{"compound": "hexagonal K₂AgAuS₂", "space_group": "P6̄m2, #187", "method": "HSE06 hybrid DFT", "energy of formation [eV/atom]": -0.71}
{"compound": "tetragonal TiMnAg₆", "space_group": "P4/mmm, #123", "method": "BEEF-vdW", "energy of formation [eV/atom]": 0.19}